Calculated properties

Task: estimate the MACE-MPA-0 (machine-learned potential) result for V3Mn4Ge (R-3m).
Answer: C44 123.0 GPa, Hill-averaged Poisson ratio 0.299, longitudinal sound speed in the polycrystalline material 7.058 km/s, polycrystalline transverse sound velocity 3.776 km/s and Debye temperature from elastic constants 549.1 K

Task: estimate the PET-OMat-S (machine-learned potential) result for ordered Mo2In0.5Al0.5C (P-6m2).
Answer: C44 99.10 GPa, Hill-averaged Poisson ratio 0.278, longitudinal sound speed in the polycrystalline material 6.083 km/s, polycrystalline transverse sound velocity 3.373 km/s and Debye temperature from elastic constants 463.1 K